DFT results

Task: estimate the r2SCAN result for Mg4Pd3Au (R-3m, rhombohedral).
Answer: D(E) averaged from about 0.4 eV below to about 0.4 eV above E_F 0.336 states/eV per atom

Task: estimate the r2SCAN result for Si11Ge (C2, monoclinic).
Answer: elastic Debye temperature θ_D 606.9 K